At the vdW-DF level, a (112̄0)-oriented film of C1 S1 Si1 Zn1 (approximately 8 Å thick, indexed in the ordered unit cell, with Te on the outermost S sites) shows a calculated energy gap of 0.44 eV. At the DFT (LDA) level, Bi1 Ge2 Sb1 Te5 (Cm, No. 8) shows a volume of 30.5 Å^3/atom. At the DFT (LDA) level, an Au1 Pb4 Rh1(100) slab (I422, No. 97) (film thickness 7.0 Å) shows a work function φ of 3.72 eV. At the DFT-PBE level, an Ag2 Ba1 S4 Sn1(001) slab (I222, No. 23) (film thickness 12.5 Å) shows a mean nearest-neighbour distance of 2.543 Å, a slab thickness d between the centres of the outermost atoms of 11.12 Å and a minimum nearest-neighbour distance of 2.389 Å.